Computed values

Compound & Space group & Case & Method & Remark & Result \\
\hline
W & Im-3m & Pd on W's site at the top of the slip by 1/2[1-11] on (110) & r2SCAN meta-GGA & - & QTAIM charge of Pd in the site adjacent to the fault plane -0.79 e; nearest-neighbour distance of Pd at the site closest to the fault plane 2.731 Å; net atomic charge of Pd from Bader analysis, far from the fault -0.77 e; nearest-neighbor distance of Pd far from the fault 2.771 Å; relaxation volume far from the fault -0.5 Å^3 \\
V_O near the interface of m-HfO2 (001) over amorphous SiO2 & - & 2.2 Å into the amorphous SiO2 from interface 1, total charge 0, reaction: among the atoms of Si-Si + a free H atom, a step that breaks Si-Si and Si-O and forms Si-H & HISS & one path at one site in one model; a more direct path may be much lower; not checked against measurements & energy of the transition state relative to the neutral site alone and a free H atom 0.10 eV \\